Computed values

Crystal, Space group, Case, Method, Remark, Result
clean RuAl(110) surface, -, "ordered monolayer of the alkyne C14H26 (R-C≡CH → RCC* + ½ H2, R = dodecyl), Γ = 3.99 molecules nm⁻², 1/cell", optB88-vdW on rev-vdW-DF2 geometries, this kind of calculation missed its lab check; r2SCAN+rVV10's magnetism here may be an artefact; such changes were mostly too negative; noisy by about 0.05 eV, change in work function after coating (Δφ) -0.70 eV
reaction Zr(Cp)* → Zr(cyclo[CCHCHCHCH])* + H* on Al-terminated D023-ZrAl3(110), -, -, harmonic transition-state theory on RPBE//rev-vdW-DF2, -, "base-10 logarithm of the forward reaction rate constant in s⁻¹ at 200 °C -7.0; base-10 logarithm of the forward reaction rate constant in s⁻¹ at 300 °C -3.6; base-10 logarithm of the forward reaction rate constant in s⁻¹ at 400 °C -1.2; log10 k_b (s⁻¹ per site, unit coverages) at 300 °C 2.7"
"AlN(10-10), with one NH2 on each top Al and one H on each top N", -, "band of the antisymmetric N-H stretch of weakly hydrogen-bonded NH2 bonded to Al (2 modes per cell) at the reacting site after the step N-H* + N-Hf(NH2)3* → (N)2Hf(NH2)2* + NH3 (earlier: HfCl4 binds at N-H and loses Cl as HCl, then NH3 replaces the grafted group's Cl with NH2, releasing HCl (three times)), 0.9 nm² cell", GGA-PBEsol, not checked against measurements; the product may have lower forms, "integrated IR absorption intensity per cell, polarised along the surface normal 1.6 km/mol"
clean anatase TiO2(101) surface, -, "ordered monolayer of the phosphonic acid C6H6F9O3P (R-PO(OH)2 → RPO3H* + H*, R = 1H,1H,2H,2H-perfluorohexyl, H* on a surface anion), Γ = 3.45 molecules nm⁻², 2/cell", BEEF-vdW on rev-vdW-DF2 geometries, not checked against measurements, SAM formation energy per molecule vs the unfunctionalized surface and gas-phase precursor (negative if exothermic) -2.21 eV
"O-vacancy defect near the SiO2/Si(001) interface, structure 3", -, "0.9 Å into the Si from interface 1, total charge 0, reaction: Si-Si + H2 → Si-H + H-Si", RPBE, one path at one site in one model; not checked against measurements, initial-state energy relative to the isolated neutral site and gas-phase H2 0.42 eV; E_TS relative to neutral site + H2(g) 1.96 eV; final-state energy relative to the isolated neutral site and gas-phase H2 0.19 eV
threefold-coordinated (sp²) amorphous BN, -, "reaction B-N + HBr → B-Br + H-N of one molecule with one B-N bond, for one representative 1.44 Å B–N bond, attacked B coordinated by 3 N, leaving N by 3 B, at 110° and 119° to the breaking bond", PBE0-D3(BJ) on r2SCAN+rVV10 geometries, the glass is a bond-switching model; the highest of 3 saddles, calculated Γ-point band gap of the cell at the transition state 4.09 eV
wet-etch step in which aqueous F⁻ together with NH4⁺ breaks the Si-Ge bond of Si(GeH3)2(OH)-GeH3 (cluster model for SiGe), -, "extra explicit H2O: 3, etchant: 1 mol/L, preassociated, mechanism: associative", LC-ωPBE-D3(BJ)/SMD//B3LYP-D4, this method missed its lab check; the change with temperature is unreliable; ωB97M-V's barriers for Ge and SiGe are far above those from measured etch rates, log10 of the per-bond transition state theory rate in s⁻¹ at 80 °C with 1 M preformed etchant complex 1.3
step CoCl2* + Si* → CoCl* + SiCl* on Si-terminated CoSi2(111) at a pre-existing Si coverage of 16.1 per nm², -, 1.12 nm² surface supercell, rev-vdW-DF2, "this method missed its lab check on clean surfaces' barriers; the barrier may be too low, as DFT didn't follow the whole path; DFT didn't follow the whole path", reverse activation barrier from the separately adsorbed products 0.32 eV
aqueous reaction in which the HO2⁻ anion oxidizes the germanium–silicon bond of the SiGe model cluster GeH(SiH3)F-SiH3, -, "microsolvated by 3 additional H2O, c(etchant) = 1 mol/L, oxidation in multiple steps", ωB97M-V/SMD//B3LYP-D4, "this method missed its lab check; no saddle was found, so a constrained structure stands in for it", Gibbs energy of the first transition state relative to the separated reactants (25 °C) 21.8 kJ/mol
VSi2, "P6222, No. 180", "P bound to the V vacancy, 8 Si and 4 V around P, a single Si shifted from its regular site to one normally occupied by V, counting the energy to form the vacancy, P2 gas as the P source, removed V placed in a pure V reservoir", r2SCAN+rVV10 on rescaled r2SCAN geometries, not checked against measurements, heat of solution without zero-point correction 3.25 eV; E_sol incl. r2SCAN ZPE 3.29 eV
individual Mg atom on the (110) surface of W, -, -, r2SCAN+rVV10, -, nearest W neighbor distance at the minimum-energy binding site 2.77 Å; height above the topmost atom of the clean surface at the most stable adsorption site 2.23 Å; net Bader charge at the lowest-energy adsorption site 1.17 e; unsigned Hirshfeld spin moment of the adatom in its ground-state adsorption site 0.00 μ_B
aqueous oxidation of the Si-Si bond of SiH(OSiH3)(SiH3)-SiH3 (a cluster model of silicon's native oxide) by H2O2 with F⁻, -, stepwise oxidation by 1 molar preassociated etchant with 3 added explicit waters, LC-ωPBE-D3(BJ)/SMD//B3LYP-D4, this method missed its lab check; the change with temperature is unreliable, log10 of the per-bond transition state theory rate in s⁻¹ at 80 °C with 1 M preformed etchant complex -3.4
Mo at the Cu(111)/TiN(111) coincidence interface with Ti-terminated TiN, -, "substituting on the most open Cu site, one solute atom per 0.66 nm², matched at 4:3 surface cells, rotated by 30°, TiN strained by -2.4% and -2.4%", r²SCAN, "not checked against measurements; an idealized interface, with no sites tried inside the TiN", impurity segregation energy with respect to the substitutional position in bulk Cu (negative = attractive) -1.00 eV
layered hexagonal (held flat) AlN with Be on 16.7% of the cation sites and Ge on 16.7% of the cation sites, -, "stress-free, one quasi-random Al32Be8Ge8N48 cell", r²SCAN, not checked against measurements, unit-cell parameter a 3.217 Å; unit-cell dimension along the c axis 4.305 Å
"GaN(10-10) terminated by one OH per top Ga and one H per top N, loaded with 6.1 HF/nm²", -, surface unit cell of 0.99 nm², r2SCAN+rVV10, "a rebuilt layer, which a real surface needn't reach", "vacuum-level shift ΔE_vac from the unmodified surface, with the slab-interior potential as reference -0.55 eV"
cluster of 6 Bi atoms on freestanding single-layer MoS2 with one S vacancy per 16 top-layer S sites, -, energetically preferred 3D or upright adsorption geometry, r2SCAN+rVV10, -, "shortest Bi-Bi bond length in the cluster 2.95 Å; shortest bond length to surface Mo 2.82 Å; overall charge state of the cluster from Bader charge analysis 0.92 e; sum of the Hirshfeld spin moments of the cluster atoms 0.0 μ_B; E_adh, frozen free-cluster reference (positive = bound) 4.88 eV"
gaseous GeCl3(hfac), -, name: trichloro(hexafluoroacetylacetonato)germane, ωB97M-V//ωB97X-D3(BJ), -, C(2p) character of the hole left by vertical ionisation 57 %; O(2p) character of the hole left by vertical ionisation 34 %; fraction of the vertically ionized orbital outside the occupied free-atom shells 4 %; r.m.s. radius of the orbital that loses an electron on vertical ionisation 1.8 Å
"a-Si2N2O (1.7 NH2 nm⁻², 3.4 OH nm⁻², 3.4 NH nm⁻²)", -, "etch step (*NH)2(*O)Si(OH) + HF(g) + HF(g) → (*NH)(*O)SiF(OH) + *NH2 + HF(g) (HF breaking the Si-N back bond, with a second HF as the proton's relay), Si site, starting coordination 2 O (1.62, 1.66 Å) + 2 N (1.70, 1.73 Å), rupture of the 1.73 Å bond, lateral cell area 1.18 nm²", RPBE//r2SCAN+rVV10, "not checked against measurements; its edge-sharing tetrahedra may be unusually reactive; one patch of a glass that a learned potential made; one site of one small amorphous model; the surface is metastable, as it has a lower form", overall reaction energy (isolated reactants to isolated products) -0.55 eV; E(adsorbed products) − E(separated reactants) -0.84 eV; desorption energy of the gas-phase product 0.29 eV
a-InGaZnO (In:Ga:Zn = 2:1:3), -, "O atom (bonded to 1 In, 1 Ga and 1 Zn; 3.43 Å from the defect) at interstitial H (charge +1; as a hydroxyl; nearest metals In at 2.5 Å, In at 2.7 Å, In at 2.8 Å, Zn at 2.9 Å and Zn at 3.1 Å)", r²SCAN, "not checked against measurements; a learned potential made the glass; without the cell's charged background, about 0.2 eV higher per unit of positive charge; with the core hole its sign may differ", "ΔE_B(O 1s, initial state) with respect to the pristine-film O average 0.03 eV; initial-state O 1s core-level binding energy shift relative to the same atom in the defect-free structure 0.02 eV"
zinc-blende InP, F-43m, "Ir on In's site, in its lowest form at each charge", HSE, the spin is unsure, "CTL (+1/0) referenced to the valence band edge, cell volume changed hydrostatically by -1.5% 0.666 eV; CTL (+1/0) referenced to the valence band edge, cell volume changed hydrostatically by +1.5% 0.683 eV; charge transition level ε(+1/0) relative to the VBM at -2% biaxial strain in the (001) plane, most favorable defect orientation 0.631 eV; charge transition level ε(+1/0) relative to the VBM at +2% biaxial strain in the (001) plane, most favorable defect orientation 0.496 eV; thermodynamic transition level (+1/0) relative to the valence band maximum, uniaxial stress along [110] giving -1% strain, energetically preferred orientation 0.604 eV; thermodynamic transition level (+1/0) relative to the valence band maximum, uniaxial stress along [110] giving +1% strain, energetically preferred orientation 0.657 eV"
4-atom Sn cluster on the Pt(111) surface, -, "most stable cluster geometry obtained, surface reaction not included", r2SCAN+rVV10, this method missed its lab check; the program warned about an electronic state, energy per atom to break the cluster up completely into isolated adatoms on the surface -0.25 eV; energy cost of splitting off one atom as an isolated adatom -0.44 eV; average energy per atom needed to remove all atoms of the cluster from the surface to vacuum as free atoms 5.19 eV; energy to split into supported clusters of 2 and 2 atoms -0.55 eV
amorphous Ga-Zn oxide (Ga:Zn = 1:5), -, "O atom (bonded to 4 Zn; 3.78 Å from the defect) (the lower in coupling of 2 such) at interstitial H (charge -1; as a hydroxyl; nearest metals Zn at 2.3 Å, Zn at 2.4 Å, Zn at 2.6 Å, Ga at 2.6 Å and Zn at 2.6 Å)", LAK on r2SCAN geometries, "such values missed their lab check; a learned potential made the glass; metals trap two of the electrons, and in HSE06 such forms are almost never as stable as charge +1; includes a lasting rearrangement of the glass", electric quadrupole coupling constant C_Q of the O-17 nucleus -0.89 MHz
reaction 3 Ni(tmeda)Cl2(g) + 1/2 [AlCl3]2(g) + 9/2 H2(g) → Ni3Al(s) + 3 tmeda(g) + 9 HCl(g), -, tmeda: tetramethylethylenediamine, ωB97M-V with measured sublimation enthalpies and rev-vdW-DF2's formation energy of the solid, this method missed its lab check, ΔH(298 K) of reaction 5.54 eV
alpha-Al2O3, R-3c, "Au on Al's site, charge 0, spin 1, about C3 symmetry, nucleus: O with 4 Al at 1.85 to 1.97 Å, 4.75 Å from the atom with the most spin, mean of 3 alike", HSE, -, ¹⁷O HFC principal value A_ii (lowest in magnitude) -0.85 MHz; ¹⁷O HFC principal value A_ii (second largest in magnitude) -0.87 MHz; ¹⁷O HFC principal value A_ii (greatest in magnitude) -3.41 MHz; core-polarization contribution to the ¹⁷O isotropic hyperfine coupling constant 0.61 MHz
amorphous InGaZnO4, -, "one Ne atom, at one cell's bottleneck, in a ring of 2 Ga, 1 In, 2 Zn and 5 O atoms, centred 0.91 Å from the nearest atom of the undisturbed glass, closest contact Ne to Zn 2.15 Å", transition-state theory on r2SCAN+rVV10, "not checked against measurements; a learned potential made the glass; bonds of the glass change; the top is approximate, as no saddle converged; uncertain by an order of magnitude or more; a real film may be far more permeable", log10 of that cell's dilute-gas permeability in mol/(m s Pa) at 25 °C -49.5; log10 of that cell's dilute-gas permeability in mol/(m s Pa) at 200 °C -36.2; log10 of that cell's dilute-gas permeability in mol/(m s Pa) at 400 °C -29.5
elementary step *SiHF → *SiH + *F on the Ni/Si-terminated (010) facet of NiSi in the cell setting with b < a < c, -, -, RPBE//rev-vdW-DF2, not checked against measurements, ΔE_rxn (species adsorbed separately) -0.16 eV
(-111) HfF4 surface, -, "reaction HfH* + 3 F* → Hf vacancy + HfHF3(g) at a top Hf atom (originally bonded to 6 F), surface unit cell of 1.78 nm²", RPBE//r2SCAN+rVV10, not checked against measurements, energy cost of releasing the etch product from the surface into the gas phase 1.46 eV
HfZrO4, "Pc, No. 7", "W_Hf, polar orthorhombic phase, Hf and Zr in alternate (001) planes, charge -1, spin 3/2, about C1 symmetry, nucleus: O with 2 Zr at 2.01 to 2.14 Å and 1 W at 2.06 Å, 2.06 Å from the atom with the most spin", HSE, -, isotropic hyperfine interaction with the oxygen-17 nucleus -1.54 MHz; ¹⁷O dipolar hyperfine coupling T (A∥ = a_iso + 2T) 2.03 MHz; net unpaired spin inside the atomic Voronoi polyhedron 0.108 electrons; p-orbital spin population in the atom's PAW sphere 0.017 electrons
Si, -, "Bi_Si-Si_i complex, charge 0, spin 1/2, about Cs symmetry, nucleus: Bi with 5 Si at 2.53 to 3.06 Å, part of the defect and with the most spin", HSE, -, net unpaired spin inside the atomic Voronoi polyhedron 0.396 electrons; s-orbital spin population in the atom's PAW sphere 0.002 electrons; p-orbital spin population in the atom's PAW sphere 0.245 electrons
gaseous InEt2Cl, -, name: chlorodiethylindium, binary-encounter-Bethe (BEB) theory on G0W0 levels//ωB97X-D3(BJ), not checked against measurements, position of the maximum in the electron ionisation cross-section 71 eV
monoclinic Ga2O3, -, "Al_Ga-Be_Ga complex, charge 0, spin 1/2, on the Ga site with 4 O at a mean 1.84 Å and the Ga site with 6 O at a mean 2.00 Å, about C1 symmetry, nucleus: Ga with 6 O at 1.92 to 2.08 Å, 2.08 Å from the atom with the most spin, the lower in isotropic coupling's size of 2 such", PBEsol on HSE06 geometries, -, ⁶⁹Ga quadrupole coupling constant 15.9 MHz; net unpaired spin inside the atomic Voronoi polyhedron -0.006 electrons
Zr single atom + V_S(top) in free-standing 1T-TiS2 monolayer, -, -, HSE06+rVV10 on r2SCAN+rVV10 geometries, "not checked against measurements; the atom pulls one of the sheet's from its place; a trap on the path costs more to leave; from below, a trap on the path costs more to leave; assumes that the spin changes freely", "penetration barrier from above, relative to the landing site 0.98 eV; penetration barrier from below, relative to the landing site 0.81 eV"